Simulation summary

Compound; Symmetry; Case; Theory; Remark; Result
Na2MgAlF7; Imma; neutral F vacancy (next to 1 Al and 1 Mg), 44-atom cell, from the pure elements; optB88-vdW; doubtful: it includes the strain energy of another functional's geometry; energy of formation 7.09 eV
trigonal NpH₃; P3̄m1, #164; Sr at the Np position, 1/12 substitution; r2SCAN; doubtful: it includes the strain energy of another functional's geometry; energy of substitution 0.27 eV
monoclinic AgRb₂Cl₇; C2/m, #12; (0 1 0)-oriented surface, film thickness 10.3 Å; PBEsol; -; ionisation energy 6.83 eV
1T-SiTe₂; P3̄m1, #164; Re at the Si position, 25% Re doping; rev-vdW-DF2; -; near-Fermi-level density of states (DOS, window half-width ≈ 0.4 eV) 0.608 states/eV per atom